Calculated properties

1. Zn₂GaGeSiAs₅ (150) surface (C222₁): r2SCAN+rVV10 surface energy 0.91 J m⁻²
2. LiBr (lithium bromide) (F4̄3m): r2SCAN+rVV10 modulus of elasticity in shear 7 GPa, modulus of elasticity 19 GPa [experiment: LiBr (NaCl structure, Fm-3m): Young's modulus 37.67 GPa (polycrystal, 298 K, Voigt-Reuss-Hill average of single-crystal constants, from single-crystal elastic constants); LiBr (rock salt, Fm-3m): shear modulus 14.7 GPa (300 K, Hill average of single-crystal elastic constants, ultrasonic pulse)]
3. Be2WMoN4 (Pmn21), (001) surface: r²SCAN (remark: may be polar) surface energy 2.40 J m⁻²
4. Sr2ThIr8PbGe6Si2 (P4mm): r²SCAN bulk modulus 130 GPa
5. BiW₂S₄Cl₃ (P312): HSE06 calculated VBM–CBM gap 1.88 eV
6. CsPaO₃ (Fd3̄m): r²SCAN volume 20.1 A^3/atom
7. Pd₂AgAs₆ (Pca2₁): r²SCAN magnetic moment 0.00 μB/atom
8. Fe₂TiSi (Fm3̄m): PBEsol bulk modulus 251 GPa
9. CsC₄Bi₂Se (P2/m): r²SCAN volume 24.4 A^3/atom
10. Li12Ca6PbSi5S24 (P222): r2SCAN+rVV10 theoretical density 2.56 g/cm3, decomposition energy ΔEd (compound minus competing phases) 39 meV per atom, crystal binding energy relative to isolated atoms 4.26 eV per atom
11. RhTaO₄ (P2/c): r²SCAN formation enthalpy -2.19 eV per atom
12. Mg₂In₃ (170) surface (Cmmm): r2SCAN+rVV10 workfunction 3.96 eV